First-principles data

Mg on Ga's site with added H near the interface of Si3N4 on the polar faces of GaN, 0.9 Å into the GaN from interface 1, the Ga face, (0001), of GaN against Si3N4 / r2SCAN (remark: one site in one model; its depth differs with its charge; not checked against measurements) / binding energy (positive if bound) relative to interstitial H 4.9 Å into the GaN (Fermi level at the VBM of GaN) 1.44 eV / binding energy (positive if bound) relative to interstitial H 4.9 Å into the GaN (Fermi level at mid-gap of GaN) 2.00 eV / binding energy (positive if bound) relative to interstitial H 4.9 Å into the GaN (Fermi level at the CBM of GaN) 2.00 eV
reactant complex of the gas-phase oxidative addition Ru(cod)(CO)2 + SiH2Cl2 → RuH(SiHCl2)(cod)(CO)2, singlet; cod: 1,5-cyclooctadiene / ωB97X-D3(BJ) / entropy at 298 K and 1 bar relative to the separated reactants -179.2 J/(mol K) / Ru-Cl distance (additional bond between the two reactants) 2.61 Å / Ru-Cl Mayer bond order (additional bond between the two reactants) 0.30 / total Hirshfeld charge on the first reactant's atoms -0.12 e
Si-Ge bond-breaking step in wet etching of SiGe (modeled by the SiH₂(GeH₃)-GeH₃ cluster) by liquid water, 1 further explicit water, in pure water, an alternative to the lowest path found, direct path with no adduct / PBE0-D3(BJ)/SMD//B3LYP-D4 (remark: this method missed its lab check; ωB97M-V's barriers for Ge and SiGe are far above those from measured etch rates) / Gibbs energy barrier at 25 °C (largest rise from the reactants or any minimum reached first) 146.1 kJ/mol
m-hafnium dioxide, pair made of a calcium substitutional on hafnium and a nitrogen substitutional on oxygen, charge +2, spin 1/2, on the O site with 3 Hf at a mean 2.08 Å, about C1 symmetry, nucleus: Ca with 6 O at 2.11 to 2.32 Å and 1 N at 2.49 Å, part of the defect, 2.49 Å from the atom with the most spin / HSE06 (remark: the isotropic part lacks core polarization) / principal ⁴³Ca hyperfine value (smallest in size) -0.85 MHz / principal ⁴³Ca hyperfine value (middle in size) -1.13 MHz / principal ⁴³Ca hyperfine value (largest in size) -1.94 MHz
non-crystalline In–Ga–Zn oxide with [In]:[Ga]:[Zn] = 2:1:2, O atom (bonded to 1 In and 3 Zn at 1.93 to 2.23 Å), defect-free, quenched sample 7 / LAK on r2SCAN geometries (remark: such values missed their lab check; a learned potential made the glass) / quadrupole coupling C_Q of ¹⁷O -1.60 MHz
a shorted capacitor of wurtzite Al0.86Sc0.14N (0001) between Nb-ended NbN(111) electrodes, 8 cation planes thick, ordered alloy with zigzag chains of the rarer cation, rock-salt NbN strained to fit the film, abrupt single-domain model / r2SCAN+rVV10 (remark: not checked against measurements) / out-of-plane polarization in the film's middle as a share of the bulk's 103 %
Br₂-driven aqueous oxidation of Si-H in the Si(OSiH₃)₃-H model cluster of native silicon oxide, 3 further explicit waters, etchant at 1 mol/L, one-step oxidation / ωB97M-V/SMD//B3LYP-D4 (remark: this method missed its lab check) / electronic energy of the reactant complex relative to the separated reactants -28.6 kJ/mol / electronic energy of the transition state relative to the separated reactants (Si-O forms, H-Br forms, Si-H breaks and Br-Br breaks) 0.7 kJ/mol / electronic energy of the product complex relative to the separated reactants -311.7 kJ/mol
diamond cubic elemental silicon, pair made of an aluminum substitutional and a boron substitutional, net spin 1 μB at charge -1 and 0 μB at charge -2 / HSE06 (remark: the pair isn't bound at some charges) / mass-weighted displacement ΔQ between the charge states (-1/-2) 0.95 amu^½ Å / largest displacement of an atom between the charge states (-1/-2) 0.10 Å
In-Ga-O in the amorphous phase (In:Ga at. ratio 1:5), Ga atom (neighbours O at 1.78, 1.85 and 1.95 Å; H at 1.53 Å; nearest metal Ga at 3.17 Å; 1.53 Å from the defect) at an O vacancy holding two H (charge 0; as two H on metals; the missing O was bonded to 1 In and 2 Ga; nearest metals Ga at 1.6 Å, Ga at 2.1 Å, In at 2.4 Å, Ga at 3.2 Å and Ga at 3.6 Å) / HSE06 ΔSCF on r2SCAN geometries (remark: not checked against measurements; a learned potential made the glass) / core-level Ga 2p binding-energy shift (relative to its element's mean in the defect-free film) -0.90 eV
gaseous InMe2(iPr), name: isopropyldimethylindium / G0W0@ωB97X-D3(BJ)//ωB97X-D3(BJ) (remark: not checked against measurements) / binding energy of occupied level 14 (counted from the highest, with levels of like energy grouped) 24.5 eV
(001)Si/SiO₂ structure (model no. 4), O atom (bonded to 2 Si at 1.63 to 1.64 Å with an angle of 130°; 2.0 Å from the defect's centre; 2.4 Å into the amorphous SiO2 from the interface) at a Si dangling bond (backed by three O) with added F (charge 0; 4.0 Å into the amorphous SiO2 from the interface) in a stack / r2SCAN ΔSCF on HSE06 geometries (remark: atoms' shifts narrowly missed their lab check; one small model of the interface) / core-level O 1s binding-energy shift (relative to the same atom without the defect) 0.29 eV
α-AlF₃(01-12), 5c site, ligand transfer F* + HBr → Br* + HF, which hands Br to a top Al atom (originally bonded to 5 F), 1.92 nm² cell / HSE06-D3(BJ)//r2SCAN+rVV10 (remark: not checked against measurements) / adsorption energy before reaction (negative if bound) -0.93 eV